Computed values

| Crystal | System | Theory | Remark | Result |
|---|---|---|---|---|
| MoCl5 adsorbed on hydroxylated hexagonal La2O3(0001), with 10.0 OH per nm² | coverage 0.83 per nm², intact | rev-vdW-DF2//r2SCAN+rVV10 | not checked against measurements; one of several forms of this termination; the surface is metastable, as it has a lower form; a bond of the surface opens | E$_{ads}$ (negative for stable adsorption) -3.99 eV |
| a-Ga$_{2}$O$_{3}$ with interstitial O | where, in charge state 0, a peroxide bond joins an O with 1.97 and 1.98 Å bonds to Ga and an O with 1.94 and 1.95 Å bonds to Ga, E$_{F}$ at the conduction band bottom, referenced to half the energy of O$_{2}$ | HSE06 (relaxed in HSE06) | a learned potential made the glass; not checked against measurements, and a related check on crystals missed; one site in one model; includes a lasting rearrangement of the glass | defect formation energy, q = -2 -2.40 eV |
| 4H-carborundum | S-B pair (SC–BC), global-minimum configuration found for each charge state | hybrid DFT (HSE06) | a charge isn't stable at this strain; not checked against measurements | change in defect formation energy at -2% biaxial strain in the (001) plane for charge state -1, with the Fermi level at the VBM 793 meV |
| non-crystalline In-Ga oxide of metal composition In:Ga = 1:1 | Ga atom (bonded to 5 O and 1 H; to 5 O without the defect; 1.73 Å from the defect) at interstitial H (charge -1; as H on metal; nearest metals Ga at 1.5 Å, Ga at 1.7 Å, Ga at 2.9 Å, In at 3.0 Å and In at 3.3 Å) | DFT (r2SCAN) | not checked against measurements; a learned potential made the glass; usually not the lowest form at this charge; without the cell's charged background, about 0.2 eV higher per unit of positive charge; with the core hole its sign may differ | Ga 1s XPS binding energy shift (initial-state approximation) referenced to the mean of all Ga sites in the defect-free film -0.19 eV; ΔE$_{B}$(Ga 1s, initial state) with respect to the same site in the defect-free cell -0.06 eV |